Computed values

Crystal & Space group & Method & Result \\
\hline
VMo₂PtS₈ & P2/m & r²SCAN+rVV10 & calculated density 5.272 g/cm³; mean nearest-neighbour distance 2.400 angstrom; a-axis lattice constant 5.766 angstrom; b 3.329 angstrom; unit cell dimension c 11.40 angstrom; conventional unit-cell parameter β 90.29 degrees \\
C₃H₁₂AlN & R3m & HSE06+D3 & calculated density 0.930 g/cm³; mean nearest-neighbour distance 1.233 angstrom; min. N–1NN distance 1.473 angstrom; longest N–neighbour distance in the first coordination sphere 1.473 angstrom \\
W₅Sb₄ & I4/m & r2SCAN & calculated density 12.06 g/cm³; mean nearest-neighbour distance 2.735 angstrom; a-axis lattice constant 9.715 angstrom; unit cell dimension c 4.104 angstrom; average nearest-neighbor distance at the 6-coordinate Sb site 2.878 angstrom \\
Ta₆MoW₄Ir & Imm2 & r2SCAN & calculated density 17.56 g/cm³; mean nearest-neighbour distance 2.778 angstrom; a-axis lattice constant 4.551 angstrom; b 6.429 angstrom; unit cell dimension c 13.64 angstrom; average nearest-neighbor distance at the 8-coordinate Ir site 2.795 angstrom \\